DFT results

Formula; Space group; Method; Result
Au4Sb; Imma; DFT (r2SCAN); "ε2 at 3 eV excluding the intraband (Drude) term 13; ε2 at 5 eV excluding the intraband (Drude) term 5.4"
antiperovskite Sc3InN; Pm-3m; DFT (r2SCAN); "ε2 at 3 eV excluding the intraband (Drude) term 13; ε2 at 5 eV excluding the intraband (Drude) term 6.6"
LaIr3P (lanthanum iridium phosphide); I4mm; DFT (r2SCAN); "ε2 at 0.5 eV excluding the intraband (Drude) term 28; ε2 at 0.75 eV excluding the intraband (Drude) term 35; ε2 at 1 eV excluding the intraband (Drude) term 48; ε2 at 1.25 eV excluding the intraband (Drude) term 47; ε2 at 1.5 eV excluding the intraband (Drude) term 34; ε2 at 2 eV excluding the intraband (Drude) term 23"
TiRhPdZn; I-4m2; DFT (r2SCAN); "ε2 at 3 eV excluding the intraband (Drude) term 22; ε2 at 5 eV excluding the intraband (Drude) term 7.4"
Y3AlN (yttrium aluminum nitride); Pm-3m; DFT (r2SCAN); "ε2 at 3 eV excluding the intraband (Drude) term 9.5; ε2 at 5 eV excluding the intraband (Drude) term 5.7"
CsCl-type HfCo; -; DFT (r2SCAN); "ε2 at 0.5 eV excluding the intraband (Drude) term 17; ε2 at 0.75 eV excluding the intraband (Drude) term 23; ε2 at 1 eV excluding the intraband (Drude) term 21; ε2 at 1.25 eV excluding the intraband (Drude) term 14; ε2 at 1.5 eV excluding the intraband (Drude) term 10; ε2 at 2 eV excluding the intraband (Drude) term 13"
Ti3RhSi3 (titanium rhodium silicide); Cmcm; DFT (r2SCAN); "ε2 at 0.5 eV excluding the intraband (Drude) term 82; ε2 at 0.75 eV excluding the intraband (Drude) term 54; ε2 at 1 eV excluding the intraband (Drude) term 41; ε2 at 1.25 eV excluding the intraband (Drude) term 29; ε2 at 1.5 eV excluding the intraband (Drude) term 25; ε2 at 2 eV excluding the intraband (Drude) term 19"
Ca4Pt3Ge (calcium platinum germanide); Pmm2; DFT (r2SCAN); "ε2 at 3 eV excluding the intraband (Drude) term 9.9; ε2 at 5 eV excluding the intraband (Drude) term 5.7"
La2PS; Pmmn; r²SCAN+rVV10; "ε2 at 0.5 eV excluding the intraband (Drude) term 5.5; ε2 at 0.75 eV excluding the intraband (Drude) term 1.5; ε2 at 1 eV excluding the intraband (Drude) term 0.57; ε2 at 1.25 eV excluding the intraband (Drude) term 0.30; ε2 at 1.5 eV excluding the intraband (Drude) term 0.25; ε2 at 2 eV excluding the intraband (Drude) term 1.1"
SmRh; Pm-3m; DFT (r2SCAN); "ε2 at 3 eV excluding the intraband (Drude) term 13; ε2 at 5 eV excluding the intraband (Drude) term 9.3"
intermetallic La2Ni3RuSn4; P-4m2; DFT (r2SCAN); "ε2 at 0.5 eV excluding the intraband (Drude) term 71; ε2 at 0.75 eV excluding the intraband (Drude) term 40; ε2 at 1 eV excluding the intraband (Drude) term 29; ε2 at 1.25 eV excluding the intraband (Drude) term 25; ε2 at 1.5 eV excluding the intraband (Drude) term 20; ε2 at 2 eV excluding the intraband (Drude) term 16"
Y2FeIr4B4 (yttrium iron iridium boride); Fmmm; DFT (r2SCAN); "ε2 at 0.5 eV excluding the intraband (Drude) term 20; ε2 at 0.75 eV excluding the intraband (Drude) term 15; ε2 at 1 eV excluding the intraband (Drude) term 27; ε2 at 1.25 eV excluding the intraband (Drude) term 22; ε2 at 1.5 eV excluding the intraband (Drude) term 26; ε2 at 2 eV excluding the intraband (Drude) term 24"